| compound | theory | remark | log10 of the reaction efficiency k/k$_{coll}$ at 100 °C in the high-pressure limit | log10 of the reaction efficiency k/k$_{coll}$ at 200 °C in the high-pressure limit | log10 of the reaction efficiency k/k$_{coll}$ at 300 °C in the high-pressure limit | log10 of the reaction efficiency k/k$_{coll}$ at 400 °C in the high-pressure limit |
|---|---|---|---|---|---|---|
| the gas-phase protolysis SiBr3Cl + HCl → SiBr2Cl2 + HBr | transition-state theory with Eckart tunneling on ωB97M-V//ωB97X-D3(BJ) | this method missed its lab check on rates | -27.3 | -22.4 | -19.1 | -16.8 |